Simulation summary

Calculations on the reaction O-H* + Ru(EtCp)2 → O-Ru(EtCp)* + EtCpH (Ru(EtCp)2 = bis(ethylcyclopentadienyl)ruthenium) at a full inhibitor layer of (dimethylamino)trimethylsilane (bound by SiMe3(NMe2) + H* → SiC3H9* + C2H7N; 2.7 per nm²), less one molecule per cell, on amorphous WO3 with 4.1 OH per nm² (a model of tungsten's native oxide) (1.46 nm² cell, gas at 10 Pa) with transition-state theory on r2SCAN+rVV10 (remark: not checked against measurements; no saddle was found; one patch of a glass that a learned potential made; the products lie above the transition state; with estimated vibrations) yield a log10 of the reaction probability per collision (250 °C) of -23.8.